Task: estimate the BLYP result for IrSn2 [Fm-3m] (+1.6% biaxial strain in the (001) plane).
Answer: electronic DOS in a window of about ±0.2 eV centered on the Fermi energy 0.492 states/eV per atom, mean Fermi velocity ⟨vF⟩ 6.654 10⁵ m/s, E(ε) − E(0) 5.226 meV atom⁻¹ and mean in-plane stress (negative in compression) 2.191 GPa